At the RPBE level, solute Sc at a Σ = 3 (110) twist boundary in BCC Mo (0.84 nm² per solute atom) (remark: the same calculation in r2SCAN missed its lab check) shows an E_seg at the most favorable segregation site, relative to a substitutional site in bulk Mo (negative if bound) of 0.12 eV.